Simulation summary

r²SCAN+rVV10//rev-vdW-DF2 run on NH3 on Ru(0001) at an initial Cp coverage of 1.9 nm⁻², surface cell area 1.59 nm² (remark: the same calculation in rev-vdW-DF2 missed its lab check on clean surfaces) finished: ΔE_ads (negative for stable adsorption) = -0.93 eV
rev-vdW-DF2//r²SCAN+rVV10 run on SiH2(NEt2)2 adsorbed on bare monoclinic HfO2(-111), not dissociated, surface concentration 0.57E14 cm-2 (remark: not checked against measurements) finished: binding energy to the surface (negative if bound) = -1.59 eV
RPBE//rev-vdW-DF2 run on Mo(N(CH3)2)4 adsorbed on Mo(110) (remark: the same calculation in rev-vdW-DF2 missed its lab check; some starts fell apart, so it may be short-lived) finished: ΔE_ads (negative for stable adsorption) = -0.48 eV, formation energy referenced to solid Mo and gas-phase CH4, NH3 and H2 = 10.46 eV
RPBE-D3//r²SCAN+rVV10 run on MeSO3H adsorbed on amorphous SiO2 with 4.1 OH per nm², not dissociated, surface concentration 0.69E14 cm-2 (remark: the same calculation in r2SCAN+rVV10 missed its lab check; distant slab atoms move, so it may depend on the cell's size; one small patch, and a learned potential made the glass; the surface is metastable, as it has a lower form) finished: binding energy to the surface (negative if bound) = -1.00 eV